Calculated properties

Formula; Symmetry; Case; Method; Remark; Result
Pu3Ga (311); No. 221; thickness t = 4.0 Å; PBEsol; not the ground state; "mean nearest-neighbour distance 3.000 Å; z_max − z_min of the slab's atomic positions 2.885 Å; minimum nearest-neighbour distance 2.986 Å"
LiLuS2 (101); No. 141; thickness t = 9.5 Å; HSE06; -; "mean nearest-neighbour distance 2.534 Å; z_max − z_min of the slab's atomic positions 8.337 Å; minimum nearest-neighbour distance 2.437 Å"
RhPd; P3m1; (11-20) surface, 5.4 Å film; r2SCAN; -; "mean nearest-neighbour distance 2.589 Å; z_max − z_min of the slab's atomic positions 4.110 Å; minimum nearest-neighbour distance 2.526 Å"
Sn4BiTe5 (110); No. 87; thickness t = 7.0 Å; r2SCAN; -; "mean nearest-neighbour distance 2.970 Å; z_max − z_min of the slab's atomic positions 5.472 Å; minimum nearest-neighbour distance 2.951 Å"
Hf5S8Se2; C2/m; sheet, 2 layers; r²SCAN+D3(BJ); -; "mean nearest-neighbour distance 2.552 Å; thickness d from the bottommost to the topmost atom 9.209 Å; average spacing between neighboring layers 5.993 Å"
Sc2InN (001); No. 63; thickness t = 11.2 Å; r2SCAN; -; "mean nearest-neighbour distance 2.370 Å; z_max − z_min of the slab's atomic positions 9.711 Å; minimum nearest-neighbour distance 2.153 Å"
Ta2Pd (001); No. 129; thickness t = 9.3 Å; r2SCAN; -; "mean nearest-neighbour distance 2.750 Å; z_max − z_min of the slab's atomic positions 7.516 Å; minimum nearest-neighbour distance 2.724 Å"
Cs4HgP2 (11-20); No. 166; thickness t = 15.3 Å; HSE06; -; "mean nearest-neighbour distance 3.039 Å; z_max − z_min of the slab's atomic positions 12.76 Å; minimum nearest-neighbour distance 2.394 Å"